According to DFT-r2SCAN, a neutral Ag vacancy in AgIn2 (Fm-3m) (24-atom cell, Ag-rich) has a formation energy of 0.52 eV. According to DFT-r2SCAN, a neutral Hf-on-Rh antisite (site 2 of 3) in La2HfRh4Ge3 (P-4m2) (30-atom cell, from the pure elements) has a formation energy of 1.56 eV. At the r2SCAN+D4+SOC level, a neutral Hg self-interstitial in Tl2HgSe2 (P2_1/c) (30-atom host supercell, chemical potentials taken from the elemental phases) (remark: doubtful: it includes the strain energy of another functional's geometry) shows a formation energy of 0.86 eV. According to DFT-r2SCAN, a neutral Ga antisite on the P site (site 3 of 7) in Ga4Al4NP7 (Cm) (32-atom host supercell, chemical potentials taken from the elemental phases) (remark: doubtful) has a formation energy of 2.67 eV. According to DFT-HSE06, a neutral He interstitial in Y2SSe2 (Cmcm) (30-atom cell, from the pure elements) (remark: doubtful: it includes the strain energy of another functional's geometry) has a formation energy of 0.96 eV. At the DFT-r2SCAN level, a neutral S-on-Te antisite (site 1 of 2) in Sn4AsTe2S (P2/m) (32-atom cell, from the pure elements) shows a formation energy of -0.14 eV. At the DFT-HSE06 level, a neutral S vacancy in a sheet of HfSSe (36-atom host supercell, chemical potentials taken from the elemental phases) (remark: doubtful: it includes the strain energy of another functional's geometry) shows a formation energy of 3.95 eV. According to DFT (LDA), a neutral H vacancy (1-fold site) in K3MnH5 (I4/mcm) (36-atom cell, from the pure elements) (remark: not the ground state; doubtful: it includes the strain energy of another functional's geometry) has a formation energy of 1.15 eV. At the r2SCAN+D3(BJ)-ATM level, a neutral As self-interstitial in In2Al3PAs4 (I-4m2) (30-atom host supercell, chemical potentials taken from the elemental phases) (remark: doubtful: it includes the strain energy of another functional's geometry) shows a formation energy of 2.91 eV. According to PET-OMat-S (machine-learned potential), a neutral Mg-on-Sn antisite in MgIn2SnO6 (R3) (40-atom cell, from the pure elements) has a formation energy of 1.84 eV. At the DFT-HSE06 level, a neutral Hf vacancy (next to 4 C and 2 N) in Hf2Ta2C3N (Pmmm) (32-atom host supercell, chemical potentials taken from the elemental phases) (remark: doubtful: it includes the strain energy of another functional's geometry) shows a formation energy of 5.89 eV. At the DFT-PBEsol level, a neutral Mo vacancy (site 2 of 2) in TiMo2Si2C5 (R3m) (40-atom host supercell, chemical potentials taken from the elemental phases) shows a formation energy of 3.32 eV. According to DFT-HSE06, a neutral Se vacancy (next to 1 Cd, 2 Hg and 1 Zn) in CdHgZn2Se4 (Pm) (32-atom host supercell, chemical potentials taken from the elemental phases) (remark: doubtful: it includes the strain energy of another functional's geometry) has a formation energy of 1.50 eV. At the r2SCAN+rVV10 level, a neutral Ta vacancy in TaNbCo4 (P-6m2) (36-atom host supercell, chemical potentials taken from the elemental phases) shows a formation energy of 2.45 eV. At the vdW-DF2 level, a neutral Ti antisite on the Sn site in Ti4SnC2Se (P-6m2) (32-atom host supercell, chemical potentials taken from the elemental phases) (remark: doubtful: it includes the strain energy of another functional's geometry) shows a formation energy of 0.76 eV. At the MS-B86bl level, a neutral Al-on-Sb antisite in GaAl2As2Sb (Imm2) (30-atom cell, from the pure elements) (remark: doubtful: it includes the strain energy of another functional's geometry) shows a formation energy of 2.25 eV. According to BEEF-vdW, a neutral Al vacancy in Au7CuAl2 (I4/mmm) (30-atom cell, from the pure elements) (remark: doubtful: it includes the strain energy of another functional's geometry) has a formation energy of 0.73 eV. At the DFT-PBEsol level, a neutral Y vacancy in Y2Pt2Bi (P4/mbm) (30-atom host supercell, chemical potentials taken from the elemental phases) shows a formation energy of 4.08 eV. At the PET-MAD-S 1.6 (machine-learned potential) level, a neutral B vacancy (3-fold site) in CaW2B6 (Immm) (27-atom host supercell, chemical potentials taken from the elemental phases) shows a formation energy of 2.19 eV. At the optPBE-vdW level, a neutral N vacancy (next to 3 Al and 1 Ga) in GaAl6BN8 (F-43m) (32-atom cell, from the pure elements) (remark: doubtful: it includes the strain energy of another functional's geometry) shows a formation energy of 4.92 eV. According to DFT-r2SCAN, a neutral Xe interstitial in FeCo2Al4 (I4/mmm) (28-atom host supercell, chemical potentials taken from the elemental phases) (remark: doubtful: it includes the strain energy of another functional's geometry) has a formation energy of 8.10 eV. At the PET-OMat-S (machine-learned potential) level, a neutral Au vacancy (next to 1 Au and 6 Sn) in Au6CuInSn8 (P-3m1) (48-atom host supercell, chemical potentials taken from the elemental phases) shows a formation energy of 0.62 eV. According to revTPSS, a neutral Te self-interstitial in Ge8SSe6Te (P1) (32-atom host supercell, chemical potentials taken from the elemental phases) (remark: doubtful: it includes the strain energy of another functional's geometry) has a formation energy of 2.64 eV. At the DFT-r2SCAN level, a neutral O self-interstitial in Ti6NO2 (P-31m) (27-atom host supercell, chemical potentials taken from the elemental phases) shows a formation energy of -4.98 eV. According to DFT-r2SCAN, a neutral S vacancy (3-fold site) in Ta4AlS8 (I-4m2) (26-atom host supercell, chemical potentials taken from the elemental phases) has a formation energy of 3.75 eV. At the r2SCAN+D3(BJ) level, a neutral O vacancy (site 4 of 4) in NaMoO2 (P-1) (32-atom host supercell, chemical potentials taken from the elemental phases) shows a formation energy of 5.69 eV. At the DFT-r2SCAN level, a neutral S self-interstitial in LaAuS2 (Pbcm) (32-atom host supercell, chemical potentials taken from the elemental phases) shows a formation energy of 1.32 eV. According to DFT-PBEsol, a neutral N interstitial in MoCo8 (I4/mmm) (27-atom cell, Co-rich growth conditions) has a formation energy of -0.27 eV. At the DFT-r2SCAN level, a neutral Sc-on-Ga antisite (4-fold site) in Sr2ScAu4Ga3 (P-4m2) (30-atom cell, from the pure elements) shows a formation energy of 0.44 eV. According to DFT-PBEsol, a neutral Cs self-interstitial in Cs3GeF7 (P4/mbm) (44-atom host supercell, chemical potentials taken from the elemental phases) has a formation energy of 1.82 eV. According to mBEEF, a neutral Sn vacancy in La3CoAl3Sn2 (P31m) (27-atom host supercell, chemical potentials taken from the elemental phases) (remark: doubtful: it includes the strain energy of another functional's geometry) has a formation energy of 1.92 eV. At the MACE-MPA-0 (machine-learned potential) level, a neutral Cu vacancy in Ba4Cu3O6Se (Im-3m) (28-atom host supercell, chemical potentials taken from the elemental phases) shows a formation energy of 0.97 eV.